crystal & symmetry & system & method & remark & result \\
\hline
HfCp(NMe2)3 adsorbed on bare bixbyite In2O3(111) & - & coverage 0.56 per nm², intact & r²SCAN+rVV10 & - & shortest interfacial N-In bond, adsorbate N to substrate In 2.31 Å; shortest interfacial Hf-O bond, adsorbate Hf to substrate O 2.20 Å; largest Δr(Hf–N) upon adsorption 0.230 Å; largest Δr(Hf–C) upon adsorption 0.099 Å; largest Δr(C–N) upon adsorption 0.023 Å \\
SiH3(NiPr2)/(2×2)-O/Ir(111) with a quarter monolayer of fcc-site O & - & coverage 0.98 per nm², intact & r²SCAN+rVV10 & not checked against measurements; at best metastable, as a reacted form is lower in r2SCAN+rVV10 & binding energy to the surface (negative if bound) -0.96 eV \\
F on O's site in amorphous In-Ga-Zn oxide (In:Ga:Zn = 5:1:6) & - & at an O site originally bonded to Zn at 1.90 Å, Zn at 1.93 Å, In at 2.09 Å, Fermi level at the conduction band minimum, against ½F2 and ½O2 & HSE06 (relaxed in HSE06) & a learned potential made the glass; not checked against measurements; one site in one model; the ion has left its site, so it's more like an interstitial near a neutral vacancy; includes a lasting rearrangement of the glass & formation energy at charge -1 0.47 eV \\
monoclinic HfO2 & P21/c, No. 14 & gold substitutional on hafnium (AuHf), net spin 1 μB at charge +2 and 0 μB at charge +1 & DD-r²SCAN & the host also self-traps holes; such values missed their lab check & vertical photoionisation energy for hole release from charge state +2 2.00 eV \\
gas-phase ion-pair formation e⁻ + MoO2Cl(NMe2) → MoOCl(NMe2)⁺ + O⁻ + e⁻ & - & - & ωB97M-V//ωB97X-D3(BJ) & not checked against measurements & 0 K thermochemical threshold energy 12.30 eV \\
zinc-blende InP & F-43m & vacancy of P, in its lowest form at each charge & DD-r²SCAN & - & diagonal component of the isotropic elastic dipole tensor, P_11 = P_22 = P_33 (charge state +3, E_F at VBM, positive for lattice expansion) 12.5 eV \\
aqueous reaction Sn(OH)3-OSi(OH)3 + HCl (Sn–O cleavage, Sn silicate cluster model) & - & 3 further explicit waters, etchant at 1 mol/L, its parts already together, a path on which the metal first binds the new group & ωB97M-V/SMD//B3LYP-D4 & this method missed its lab check; includes the metal's uptake of water; the metal may hold too few waters; forms with a further bridge, which can be much lower, were left out & free energy of the product complex with respect to the isolated reactants at 25 °C -68.6 kJ mol⁻¹ \\
amorphous SiO2 with 4.1 OH per nm² & - & reaction O-[C3H9Si]* + Ru(EtCp)2 → O-Ru(EtCp)* + [C3H9Si]EtCp (Ru(EtCp)2 = bis(ethylcyclopentadienyl)ruthenium) at a full inhibitor layer of (dimethylamino)trimethylsilane (bound by SiMe3(NMe2) + H* → SiC3H9* + C2H7N; 2.8 per nm²), 1.45 nm² cell, gas at 10 Pa & transition-state theory on optB88-vdW//r²SCAN+rVV10 & not checked against measurements; from a constrained structure, not a true saddle; one patch of a glass that a learned potential made; the final products' energy is unknown; the slab has a lower form; with estimated vibrations & log10 of the site-normalized net reaction rate in s⁻¹ at 150 °C, with competing channels neglected -50.8; log10 of the site-normalized net reaction rate in s⁻¹ at 250 °C, with competing channels neglected -41.8; log10 of the site-normalized net reaction rate in s⁻¹ at 350 °C, with competing channels neglected -35.6 \\